Simulation summary

- In-Ga-Zn oxide (amorphous, 10:1:1 metal atomic ratio), O atom (bonded to 4 In at 2.08 to 2.29 Å), sample 4, generated by quenching, no defect introduced: HSE06 on r²SCAN geometries (remark: such values missed their lab check; a learned potential made the glass) ¹⁷O C_Q 2.91 MHz